When Cd3MgZnSeTe4 (C222) is calculated with PET-OMat-S (machine-learned potential), the lowest q = 0 optical phonon frequency ν_opt (minus sign if imaginary) is 31.13 cm^-1.

When Cu3Au-type Pt3Zn (+3% [001] uniaxial strain, lateral dimensions fixed) is calculated with PBEsol (remark: doubtful), the mean Fermi velocity ⟨v_F⟩ is 3.911 10⁵ m/s.

We ran LDA on ScGa2N3 (P3m1) and found that its elastic stiffness coefficient c33 is 311.3 GPa and its elastic stiffness coefficient c44 is 52.65 GPa.

We ran PBE on Lu2Ru3Si5 (Ibam) (at the lattice parameters of Lu2Co3Si5) and found that its average nearest-neighbor distance is 2.392 Å and its average distance from the Ru site to its first coordination shell is 2.371 Å.

When NbMoSe3Te (P3m1) (+2% isotropic strain within the (0001) plane) is calculated with r²SCAN+D3(BJ) (remark: doubtful: the average over energy may be far from the value at the Fermi level itself, and can even change the other way), the N(E) within ~0.2 eV of E_F is 0.512 states/eV per atom.

When HfZr2MoC2N2 (Cm) (+2.25% biaxial strain in the (001) plane, other dimensions held) is calculated with r2SCAN, the average nearest-neighbor distance is 2.254 Å, the minimum distance from C to its nearest neighbors is 2.216 Å and the maximum first-shell bond length around carbon is 2.514 Å.

When MgZn2O3 (Cm) (Cm configuration, 39% heteroatomic pairs) is calculated with PBE, the unit-cell parameter a is 10.85 Å, the b is 3.276 Å, the c-axis lattice parameter is 9.195 Å, the mass density is 4.563 g/cm^3, the average nearest-neighbor distance is 1.993 Å and the cell angle beta (conventional cell) is 115.2 deg.

We ran revTPSS on PdP6H12O4 (C2/m) (remark: doubtful: it includes the strain energy of another functional's geometry) and found that its formation energy from the elements is -0.4 eV per atom.

We ran r2SCAN on Pt2GeSi (P2_1/m) (remark: doubtful: it includes the strain energy of another functional's geometry) and found that its formation energy from the elements is -0.6 eV per atom.

When SrAl2PbO6 (P4/mmm) (2 GPa) is calculated with r2SCAN, the volume is 11 Å³ per atom.

We ran PBE+U on Cr3As2O8 (P2_1/c) and found that its unit-cell parameter a is 6.426 Å, its b is 5.114 Å, its c-axis lattice parameter is 10.83 Å and its cell angle beta (conventional cell) is 92.20 deg.

When niobium pentoxide (P2/m) (uniaxial strain ∥ [010]: -2%) is calculated with PBEsol, the m_h* (harmonic average over directions) is 1.793 m_0, the E_strain is 6.727 meV atom⁻¹ and the tension-positive uniaxial stress is -6.960 GPa.